r²SCAN+rVV10 run on C13H11IN2O4S in P-1 finished: E_f = -0.12 eV/atom
r²SCAN+rVV10 run on SrAlSb2 in C2/c, no. 15 finished: E_f = -0.62 eV/atom
DFT (r2SCAN) run on Mo2AsS2 in P21/m, no. 11 finished: E_f = -0.67 eV/atom
DFT (r2SCAN) run on Zr2ZnAs in P21/m finished: E_f = -0.85 eV/atom
DFT (r2SCAN) run on Mg3Ni2Ge in Fd-3m, no. 227 finished: E_f = -0.30 eV/atom
DFT (r2SCAN) run on AmB2O4Cl in P-1, no. 2 finished: E_f = -2.73 eV/atom
DFT (r2SCAN) run on MgZn2Rh3O8 in R-3m, no. 166 finished: E_f = -1.46 eV/atom
DFT (r2SCAN) run on Pt3AgZn2 in P4/mmm finished: E_f = -0.44 eV/atom